DFT results

compound	system	method	remark	Bader charge of the Ga atom [e]	summed ligand Bader charge [e]	outward displacement of the Ga atom [Å]	bond length from the Ga atom to its nearest bonded surface atom [Å]	number of bonds still linking the Ga atom to the surface
adsorbate-free β-Ga2O3(010)	top Ga atom (originally bonded to 3 O) carrying 3 Cl and 1 CO (the surface has 3 H on its O atoms), cell area 1.37 nm²	r²SCAN+rVV10	a state may be metastable; the surface is metastable, as it has a lower form	1.82	-1.82	2.04	1.86	2
GaF3(01-12) with one added GaF3 unit	added Ga atom (originally bonded to 6 F) carrying 2 acac (the surface has 2 F fewer), 2.01 nm² cell	r²SCAN+rVV10	a state may be metastable	2.10	-1.11	0.94	1.89	2